When Ta$_3$GaB$_2$ in P6$_3$/mmc, no. 194 is calculated with DFT (r2SCAN), the calculated bandgap energy is 0.00 eV. When InNb$_3$O$_9$ in P2$_1$, no. 4 is calculated with DFT (r2SCAN), the n(O 2p) per atom summed over filled states is 4.8 and the occupied O 2p band center relative to the valence band maximum is -2.00 eV. When FeNiIr$_6$ in P4/mmm, no. 123 is calculated with DFT (r2SCAN), the compression modulus is 310 GPa. We ran DFT (r2SCAN) on Sc$_3$Ni$_{11}$Ge$_4$ in P6$_3$/mmc, no. 194 and found that its shear modulus is 65.9 GPa, its Young's modulus of elasticity is 174 GPa, its Poisson coefficient is 0.32, its volumetric mass density is 7.64 g cm⁻³, its bulk modulus is 163 GPa and its universal anisotropy index A^U is 0.06. We ran DFT (r2SCAN) on SrNi$_2$Sn$_2$ in C2/m, no. 12 and found that its cell volume per atom is 21.5 Å3/atom. When Y$_2$FeSi$_2$ in C2/m, no. 12 is calculated with DFT (r2SCAN), the C46 is 4.5 GPa. We ran DFT (r2SCAN) on YScMn$_2$Ge$_2$C in Cm, no. 8 and found that its Ge 4s-band center vs. E$_F$ (occupied states) is -9.33 eV, its n(Ge 4p) per atom summed over filled states is 3.2, its Ge 4p-band center vs. E$_F$ (occupied states) is -3.29 eV, its n(C 2p) per atom summed over filled states is 3.4 and its C 2p-band center vs. E$_F$ (occupied states) is -3.47 eV. We ran DFT (r2SCAN) on PdPt$_2$Zn$_4$ in I4/mmm, no. 139 and found that its electronic density of states at the Fermi level N(E$_F$) is 0.23 per eV per atom. We ran DFT (r2SCAN) on Sc$_2$IrAu in P4/mmm, no. 123 and found that its hyperbolic bandwidth is 0.00 eV and its mean interband ε″ (800–2500 nm) is 26. When Zr$_6$AgIn in Pm$\bar{3}$, no. 200 is calculated with DFT (r2SCAN), the average Zr Bader charge is 0.57 e, the average Ag Bader charge is -1.83 e and the average In Bader charge is -1.61 e. We ran DFT (r2SCAN) on Cs$_2$BiPaO$_6$ in Fm$\bar{3}$m, no. 225 and found that its n(Cs 5p) per atom summed over filled states is 5.9, its occupied Cs 5p band center relative to the valence band maximum is -5.64 eV, its n(Bi 6s) per atom summed over filled states is 1.2, its occupied Bi 6s band center relative to the valence band maximum is -8.46 eV, its n(Bi 6p) per atom summed over filled states is 1.2 and its occupied Bi 6p band center relative to the valence band maximum is -3.63 eV. When Mn$_7$F$_{16}$ in R$\bar{3}$, no. 148 is calculated with r²SCAN+U, the dE_g/dP is 21.3 meV/GPa, the calculated derivative of the band gap with respect to ln V is -1.49 eV, the calculated hydrostatic deformation potential of the lowest direct gap (dE/d ln V) is -1.52 eV, the d(log moment)/d(log volume) is 0.05 and the bulk modulus is 70.1 GPa. When BiCdBr in Cm, no. 8 is calculated with hybrid DFT (HSE06), the calculated bandgap energy is 0.93 eV. When Nd$_2$O$_2$(CN$_2$) in P$\bar{3}$m1, no. 164 is calculated with DFT (r2SCAN), the m$_e$* is 1.00 m₀. We ran DFT (r2SCAN) on Ni$_2$Ge in P$\bar{1}$, no. 2 and found that its color coordinate L* is 77, its CIELAB a* is 2, its colour coordinate b* is 7 and its CIELAB chroma C* is 7. When PdCuAg$_2$ in Pmma, no. 51 is calculated with DFT (r2SCAN), the average Pd Bader charge is -0.26 e, the average Cu Bader charge is 0.21 e and the average Ag Bader charge is 0.03 e.